gas-phase silylation InCp + SiH4 → In(SiH3) + CpH | ωB97M-V//ωB97X-D3(BJ) | ratio of the Eckart tunneling-corrected to the uncorrected rate constant for the highest TS at 100 °C 4.9 | ratio of the Eckart tunneling-corrected to the uncorrected rate constant for the highest TS at 200 °C 2.5 | ratio of the Eckart tunneling-corrected to the uncorrected rate constant for the highest TS at 300 °C 1.8 | ratio of the Eckart tunneling-corrected to the uncorrected rate constant for the highest TS at 400 °C 1.5
abstraction AlCl3(g) + SiCl3(g) → AlCl2(g) + SiCl4(g) | ωB97M-V//ωB97X-D3(BJ) | ratio of the Eckart tunneling-corrected to the uncorrected rate constant for the highest TS at 100 °C 1 | ratio of the Eckart tunneling-corrected to the uncorrected rate constant for the highest TS at 200 °C 1 | ratio of the Eckart tunneling-corrected to the uncorrected rate constant for the highest TS at 300 °C 1 | ratio of the Eckart tunneling-corrected to the uncorrected rate constant for the highest TS at 400 °C 1
abstraction MoO2Cl2(g) + CH3(g) → MoO2Cl(g) + CH3Cl(g) | ωB97M-V//ωB97X-D3(BJ) | ratio of the Eckart tunneling-corrected to the uncorrected rate constant for the highest TS at 100 °C 1.3 | ratio of the Eckart tunneling-corrected to the uncorrected rate constant for the highest TS at 200 °C 1.2 | ratio of the Eckart tunneling-corrected to the uncorrected rate constant for the highest TS at 300 °C 1.1 | ratio of the Eckart tunneling-corrected to the uncorrected rate constant for the highest TS at 400 °C 1.1
gas-phase reaction Hf(N(CH3)2)3Cp + cyclo[CH2SiH2CH2SiH2] → Hf(CH2SiH2CH2SiH2N(CH3)2)(N(CH3)2)2Cp, second reactant: a molecular model of a carbosilane ring of two Si; surface modeled: a low-k organosilicate | ωB97M-V//ωB97X-D3(BJ) (remark: another of the model's groups binds in the highest saddle, which may lie too low) | ratio of the Eckart tunneling-corrected to the uncorrected rate constant for the highest TS at 100 °C 1 | ratio of the Eckart tunneling-corrected to the uncorrected rate constant for the highest TS at 200 °C 1 | ratio of the Eckart tunneling-corrected to the uncorrected rate constant for the highest TS at 300 °C 1 | ratio of the Eckart tunneling-corrected to the uncorrected rate constant for the highest TS at 400 °C 1
gas-phase protolysis Ru(EtCp)(dmpd) + N2H4 → Ru(NH2NH)(EtCp) + Hdmpd, Hdmpd: 2,4-dimethyl-1,3-pentadiene, dmpd: 2,4-dimethylpentadienyl | ωB97M-V//ωB97X-D3(BJ) | ratio of the Eckart tunneling-corrected to the uncorrected rate constant for the highest TS at 100 °C 1 | ratio of the Eckart tunneling-corrected to the uncorrected rate constant for the highest TS at 200 °C 1 | ratio of the Eckart tunneling-corrected to the uncorrected rate constant for the highest TS at 300 °C 1 | ratio of the Eckart tunneling-corrected to the uncorrected rate constant for the highest TS at 400 °C 1
oxidative addition Ir(CH2CHCH2)(CO)3(g) + NH3(g) → IrH(CH2CHCH2)(NH2)(CO)3(g) | ωB97M-V//ωB97X-D3(BJ) | ratio of the Eckart tunneling-corrected to the uncorrected rate constant for the highest TS at 100 °C 3.4 | ratio of the Eckart tunneling-corrected to the uncorrected rate constant for the highest TS at 200 °C 2 | ratio of the Eckart tunneling-corrected to the uncorrected rate constant for the highest TS at 300 °C 1.6 | ratio of the Eckart tunneling-corrected to the uncorrected rate constant for the highest TS at 400 °C 1.4
homogeneous gas-phase protolytic reaction between TiI4 and HCl producing TiClI3 and HI | ωB97M-V//ωB97X-D3(BJ) | ratio of the Eckart tunneling-corrected to the uncorrected rate constant for the highest TS at 100 °C 1.3 | ratio of the Eckart tunneling-corrected to the uncorrected rate constant for the highest TS at 200 °C 1.2 | ratio of the Eckart tunneling-corrected to the uncorrected rate constant for the highest TS at 300 °C 1.1 | ratio of the Eckart tunneling-corrected to the uncorrected rate constant for the highest TS at 400 °C 1.1
the gas-phase reaction SiCl(CH3)3 + SiH3NHSiH3 → Si(CH3)3(N(SiH3)2) + HCl, second reactant: a molecular model of an imide bridge; surface modeled: silicon nitride | ωB97M-V//ωB97X-D3(BJ) | ratio of the Eckart tunneling-corrected to the uncorrected rate constant for the highest TS at 100 °C 1 | ratio of the Eckart tunneling-corrected to the uncorrected rate constant for the highest TS at 200 °C 1 | ratio of the Eckart tunneling-corrected to the uncorrected rate constant for the highest TS at 300 °C 1 | ratio of the Eckart tunneling-corrected to the uncorrected rate constant for the highest TS at 400 °C 1